| formula | space group | theory | conduction-band effective mass [m₀] |
|---|---|---|---|
| monoclinic CdF3H | No. 14 | r2SCAN | 0.47 |
| PbHg2CdF8 | I-4m2 | r2SCAN | 1.90 |
| triclinic C20H10Cl2N2O2 | No. 2 | r2SCAN+rVV10 | 3.80 |
| orthorhombic LaO4P | No. 63 | r2SCAN | 25.00 |
| orthorhombic CsO4PZn | No. 62 | r2SCAN | 0.45 |
| triclinic C2FeO6Sr | No. 2 | r2SCAN+U | 3.60 |
| CaLaFeO4 | C2221 | r2SCAN+U | 7.70 |
| K3Rh3NpS8 | R-3m | r2SCAN | 0.61 |
| monoclinic AsSbSe3 | No. 11 | r2SCAN+rVV10 | 0.31 |
| monoclinic CaPS4Tl | No. 11 | r2SCAN+rVV10 | 0.64 |
| tetragonal AlGeLiS4 | No. 82 | r2SCAN | 0.80 |
| cubic BiO6Ra2Y | No. 225 | r2SCAN | 0.48 |
| triclinic Ag3AuIn3O8 | No. 2 | r2SCAN | 3.10 |
| cubic Al5Lu3O12 | No. 230 | r2SCAN | 1.00 |
| Y3Ga3Cr2O12 | Ia-3d | r2SCAN+U | 0.51 |
| tetragonal Se4Tl2Zn | No. 82 | r2SCAN+rVV10 | 0.09 |